Computed values

* tetragonal RhY2Si2(100) slab (space group No. 127), 13.0 Å thick: DFT-r2SCAN E_surf 1.57 J m⁻²
* BaAgSb (space group I41md), (100) surface, 9.4 Å film: DFT-HSE06 (remark: doubtful: it includes the strain energy of another functional's geometry) E_surf 0.73 J m⁻²
* monoclinic NiPdCa3(010) slab (space group No. 11), 8.3 Å thick: optB88-vdW E_surf 1.07 J m⁻²
* monoclinic GaKSe2(001) slab (space group No. 15), 16.1 Å thick: DFT-HSE06 E_surf 0.30 J m⁻²